First-principles data

When tetragonal sodium antimonate (I41) is calculated with DFT-r2SCAN, the bulk modulus B_0 is 47 GPa. We ran r2SCAN+rVV10 on K3Mn5Al2TiO16 (P1) and found that its crystal density is 3.47 g/cm3, its decomposition energy ΔE_d (compound minus competing phases) is 36 meV/atom and its cohesion energy is 5.37 eV per atom.